Calculated properties

PET-OMat-S+D3(BJ) (machine-learned potential) predicts that a 2D sheet of Hf3SSe5 (Cm, #8) (number of layers: 2) has a cleavage energy Ecl of 0.44 J/m².